First-principles data

amorphous InGaZnO4 generated with a cooling rate of 3 K/ps, In atom (neighbours O at 2.09, 2.14, 2.20, 2.24, 2.27 and 2.58 Å; nearest metal Ga at 3.14 Å; 4.97 Å from the defect) at an O vacancy holding one H (charge 0; as H on metal; the missing O was bonded to 1 In, 1 Ga and 1 Zn; nearest metals Ga at 2.0 Å, In at 2.0 Å, Zn at 2.1 Å, Zn at 2.8 Å and Ga at 3.0 Å) by r²SCAN (remark: not checked against measurements; a learned potential made the glass; it may ionize in a larger cell; this method's Ga and In couplings were 30 to 70% too small in two measured radicals; the isotropic part lacks core polarization; this form is never the stable one in HSE06) → Fermi contact term for ¹¹⁵In 149 MHz, principal ¹¹⁵In hyperfine coupling constant of least magnitude 148 MHz, intermediate-magnitude principal value of the ¹¹⁵In hyperfine tensor 149 MHz, ¹¹⁵In HFCC (largest-magnitude principal component) 151 MHz